DFT results

crystal	system	method	remark	ε_∞ (mean)
tetragonal polymorph of ZrO2 (P42/nmc) with 6.25% of its cation sites taken by Zn and 6.25% by Mo	σ = 0, single SQS configuration, Zr28Zn2Mo2O64	HSE06	not checked against measurements; the tetragonal cell is distorted, and is tetragonal only on average; the cell is held, and may deform if free	4.73
vacancy-compensated Ba-doped Hf0.25Zr0.75O2 (monoclinic, P21/c) with 3.12% Ba on cation sites and 1.56% vacancies on O sites	σ = 0, single SQS configuration, Zr24Hf7BaO63	HSE06	not checked against measurements	4.44
vacancy-compensated Eu-doped ZrO2 (monoclinic, P21/c) with 6.25% Eu on cation sites and 1.56% vacancies on O sites	σ = 0, single SQS configuration, Zr30Eu2O63	r²SCAN	not checked against measurements	4.77
monoclinic (P21/c) Hf0.75Zr0.25O2 with Ca on 6.25% of the cation sites and compensating vacancies on 3.12% of the O sites	stress-free, one quasi-random Hf23Zr7Ca2O62 cell	GGA-PBEsol	not checked against measurements	4.89
polar orthorhombic (Pca21) ZrO2 with Mg on 6.25% of the cation sites and Nb on 12.5% of the cation sites	stress-free, one quasi-random Zr26Nb4Mg2O64 cell	HSE06	not checked against measurements	4.74
tetragonal (P42/nmc) ZrO2 with Sn on 6.25% of the cation sites	clamped to the polar phase's (111) plane at -2% biaxial strain, in its own lowest orientation, one quasi-random Zr30Sn2O64 cell	r²SCAN	not checked against measurements; the tetragonal cell is distorted, and is tetragonal only on average	4.88